clean molybdenum (110) surface, reaction MoF6 → MoF4* + F* + F* at a full inhibitor layer of pyridine (bound by pyridine → C5H4N* + ½ H2; 4.6 per nm²), less one molecule per cell,, 1.54 nm² surface unit cell, gas-phase pressure of 10 Pa by transition-state theory on r²SCAN+rVV10 (remark: not checked against measurements; an unconfirmed saddle; the inhibitors move aside, over an unknown barrier; the product can fall back, so it assumes a further step that takes 1 s; with estimated vibrations) -> log10 of the site-normalized net reaction rate in s⁻¹ at 250 °C, with competing channels neglected 4.2, log10 of the site-normalized net reaction rate in s⁻¹ at 400 °C, with competing channels neglected 3.9, log10 of the site-normalized net reaction rate in s⁻¹ at 550 °C, with competing channels neglected 3.4
clean copper (111) surface, reaction HfCl4 → HfCl3* + Cl* at a full inhibitor layer of 1,2-ethanedithiol (bound by ethanedithiol → C2H5S2* + ½ H2; 6.1 per nm²), less one molecule per cell,, surface cell area 1.48 nm² by rev-vdW-DF2//r²SCAN+rVV10 (remark: not checked against measurements; a surface atom is drawn up, over an unknown barrier; the reference layer relaxed to a lower form) -> ΔE_rxn (separated reactants → adsorbed products) 0.78 eV
a-Si3N4 with 4.3 NH2/nm² and 4.3 NH/nm², reaction N-H* + Hf(NMe2)4 → N-Hf(NMe2)3* + HNMe2 (Hf(NMe2)4 = tetrakis(dimethylamido)hafnium) at a full inhibitor layer of 1,2-ethanedithiol (bound by ethanedithiol + NH2* → C2H5S2* + NH3; 3.4 per nm²), less one molecule per cell,, 1.16 nm² surface unit cell, gas-phase pressure of 10 Pa by transition-state theory on optB88-vdW//r²SCAN+rVV10 (remark: not checked against measurements; its edge-sharing tetrahedra may be unusually reactive; one patch of a glass that a learned potential made; the reference layer relaxed to a lower form; the slab has a lower form; with estimated vibrations) -> log10 of the site-normalized net reaction rate in s⁻¹ at 150 °C, with competing channels neglected -18.0, log10 of the site-normalized net reaction rate in s⁻¹ at 250 °C, with competing channels neglected -15.8, log10 of the site-normalized net reaction rate in s⁻¹ at 350 °C, with competing channels neglected -14.4
clean ruthenium (0001) surface, bis(hexafluoroacetylacetonato)copper adsorbed, surface cell area 1.57 nm² by rev-vdW-DF2//r²SCAN+rVV10 (remark: this method missed its lab check on desorption; crowded by its periodic images; the adsorbed molecule has a nearly broken bond) -> adsorption energy for molecular (undissociated) adsorption, negative if favorable -4.66 eV
bare TiN(100), reaction [C8H17O3P]H* + RuO4 → [C8H17O3P]RuO3(OH)* at a full inhibitor layer of octylphosphonic acid (bound by OctPO3H2 → PC8H18O3* + ½ H2; 5.0 per nm²), 1.78 nm² cell by r²SCAN+rVV10 (remark: not checked against measurements; its electronic state is in doubt) -> ΔE_rxn (separated reactants → adsorbed products) -4.92 eV
amorphous MoO3 with 4.1 OH/nm² (model of the native oxide on Mo), reaction C2H5O* + H2O → EtOH + OH* at a full inhibitor layer of ethanol (bound by EtOH + OH* → C2H5O* + H2O; 3.4 per nm²), surface cell area 1.46 nm² by rev-vdW-DF2//r²SCAN+rVV10 (remark: r2SCAN+rVV10 missed its lab check on layers' densities and losses; one patch of a glass that a learned potential made) -> activation energy from the adsorbed state 0.68 eV, transition-state energy relative to the separated reactants 0.33 eV, ΔE_rxn (separated reactants → separated products) 0.11 eV
amorphous Al2O3 surface with an OH density of 7.2 nm⁻² and chemisorbed O-Mo(PhEt)(PhEt·H)* formed when Mo(PhEt)2 reacts at O-H* with H transferred to one ethylbenzene ligand, reaction Mo(PhEt)(PhEt·H)* + H2 → Mo(PhEt·H)(H2)* + PhEt, 2.22 nm² surface unit cell, gas-phase pressure of 10 Pa by transition-state theory on HSE06-D3(BJ)//r²SCAN+rVV10 (remark: not checked against measurements; a lower path may exist; one patch of a glass that a learned potential made; the adsorbed product is no minimum; the slab has a lower form; with estimated vibrations) -> log10 of the site-normalized net reaction rate in s⁻¹ at 150 °C, with competing channels neglected -16.0, log10 of the site-normalized net reaction rate in s⁻¹ at 250 °C, with competing channels neglected -11.3, log10 of the site-normalized net reaction rate in s⁻¹ at 350 °C, with competing channels neglected -8.2, log10 of the site-normalized net reaction rate in s⁻¹ at 450 °C, with competing channels neglected -5.9
4H-SiC(0001), with one OH on each top Si atom, reaction O-H* + Ru(PhEt)(Et-chd) → O-Ru(Et-chd)(PhEt·H)* (Ru(PhEt)(Et-chd) = (1-ethyl-1,4-cyclohexadiene)(ethylbenzene)ruthenium), 0.98 nm² cell by HSE06-D3(BJ)//r²SCAN+rVV10 (remark: r2SCAN+rVV10 missed its lab check on barriers; a lower path may exist; crowded by its periodic images; on the hexagonally stacked one of this polytype's two terraces) -> activation energy from the adsorbed state 2.41 eV, transition-state energy relative to the separated reactants 1.48 eV
bare Co(0001), H2 adsorbed on a full inhibitor layer of acetylacetone (enol) (bound by Hacac → C5H7O2* + ½ H2; 2.7 per nm²), 1.47 nm² cell by rev-vdW-DF2//r²SCAN+rVV10 (remark: r2SCAN+rVV10 missed its lab check on layers' densities and losses) -> adsorption energy for molecular (undissociated) adsorption, negative if favorable -0.08 eV
bare W(110), reaction SiH2(NEt2)2 → SiH2(NEt2)* + NEt2* (SiH2(NEt2)2 = bis(diethylamino)silane) at a full inhibitor layer of butanethiol (bound by BuSH → C4H9S* + ½ H2; 6.1 per nm²), less one molecule per cell,, 1.48 nm² cell by rev-vdW-DF2//r²SCAN+rVV10 (remark: not checked against measurements; the inhibitors move aside, over an unknown barrier; the reference layer relaxed to a lower form; the top may be a constrained point on the way into the layer) -> transition-state energy relative to the separated reactants 3.02 eV, inhibitor-induced shift in transition-state energy (inhibited minus uninhibited surface, each at its best site) 6.15 eV
Si0.5Ge0.5(100) carrying OH on the Si and H on the Ge of each dimer, alternately on either side of the row, reaction O-[C3H9Si]* + MoO2Cl2 → O-MoOCl2(O[C3H9Si])* at a full inhibitor layer of (dimethylamino)trimethylsilane (bound by SiMe3(NMe2) + H* → SiC3H9* + C2H7N; 3.3 per nm²), less one molecule per cell,, 1.22 nm² surface unit cell, gas-phase pressure of 10 Pa by transition-state theory on r²SCAN+rVV10 (remark: not checked against measurements; one random arrangement of the alloy; with estimated vibrations) -> log10 A (s⁻¹), reaction from the adsorbed state, 400 °C 13.2, log10 of the surface reaction rate constant relative to the adsorbed state, k in s⁻¹, T = 400 °C -0.2
amorphous HfO2 with 6.7 OH/nm², reaction O-H* + HfCp(NMe2)3 → O-Hf(C5H5)(NMe2)2* + HNMe2 (HfCp(NMe2)3 = (cyclopentadienyl)tris(dimethylamido)hafnium) at a full inhibitor layer of 1-octanethiol (bound by OctSH + OH* → C8H17S* + H2O; 4.2 per nm²), less one molecule per cell,, surface cell area 1.19 nm² by rev-vdW-DF2//r²SCAN+rVV10 (remark: not checked against measurements; a surface atom is drawn up, over an unknown barrier; one patch of a glass that a learned potential made; the top may be a constrained point on the way into the layer) -> transition-state energy relative to the separated reactants 1.50 eV, inhibitor-induced shift in transition-state energy (inhibited minus uninhibited surface, each at its best site) 2.91 eV